{"compound": "EuBrI", "space_group": "Pnma", "method": "PBE+U", "calculated gap between filled and empty bands at the mesh's k-points, which can be wider than the band gap (0 if under 0.1 eV) [eV]": 2.91}